Simulation summary

## Cs2ScAlTe4 in C2, +3% biaxial strain parallel to (001)
MACE-MPA-0 (machine-learned potential) results
volume: 46.6 Å³/atom

## TiCu3 in Pmmn, -1% uniaxial strain along [100]
PET-OMAD-S (machine-learned potential) results
remark: without LO-TO splitting
top optical phonon: 275 cm-1

## Li2GeN2 in I4/mmm
PET-OMat-S (machine-learned potential) results
shear modulus (Hill average): 14.56 GPa
Young's modulus (Hill average): 39.35 GPa
elastic constant C11: 72.14 GPa
elastic constant C12: 8.70 GPa
elastic constant C13: 33.44 GPa
elastic constant C33: 139.7 GPa

## Ta2AgGa5 in P4/mmm
DFT-HSE06 results
theoretical band gap: 0.00 eV